DFT (r2SCAN) run on RuSn₂ in I4/mcm, No. 140, -1.6% biaxial strain in the (100) plane (remark: without LO-TO splitting) finished: highest optical phonon frequency at Γ = 243 cm^-1
DFT-PBEsol run on Ba₂YAsO₆ in Fm3̄m, No. 225 (remark: without LO-TO splitting) finished: highest optical phonon frequency at Γ = 733 cm^-1
BEEF-vdW run on Rh₃Ga₂Al in P4/mmm, No. 123 (remark: without LO-TO splitting) finished: highest optical phonon frequency at Γ = 335 cm^-1
PET-OMat-S (machine-learned potential) run on Ni₃Zn₃Ga in R3̄m, No. 166 (remark: without LO-TO splitting) finished: highest optical phonon frequency at Γ = 275 cm^-1
DFT-PBEsol run on sodium diselenide in Cmce, No. 64 (remark: without LO-TO splitting) finished: highest optical phonon frequency at Γ = 230 cm^-1
vdW-DF-cx run on L12 HfIr₃, at 2 GPa (remark: without LO-TO splitting) finished: highest optical phonon frequency at Γ = 182 cm^-1
DFT (r2SCAN) run on WNi₃In₂ in P4/mmm, No. 123, on the lattice of WNi3Mg2 (remark: without LO-TO splitting) finished: highest optical phonon frequency at Γ = 255 cm^-1
DFT-PBEsol run on Al₂B₃N₅ in I4̄m2, No. 119 (remark: without LO-TO splitting) finished: highest optical phonon frequency at Γ = 1119 cm^-1
DFT-PBEsol run on InGa3PSb3 in P3m1, +2% uniaxial strain along [0001] (remark: without LO-TO splitting) finished: highest optical phonon frequency at Γ = 321 cm^-1
HSE06+D3(BJ) run on Te₂O₃F₂ in P1̄, No. 2, +2% biaxial strain in the (001) plane, other dimensions held (remark: without LO-TO splitting) finished: highest optical phonon frequency at Γ = 768 cm^-1
vdW-DF3-opt2 run on ZrAl2 in P6/mmm, -4.5% uniaxial strain along [1-100] (remark: without LO-TO splitting) finished: highest optical phonon frequency at Γ = 451 cm^-1
hybrid DFT (HSE06) run on CsRb₂Bi in Fm3̄m, No. 225 (remark: without LO-TO splitting) finished: highest optical phonon frequency at Γ = 70 cm^-1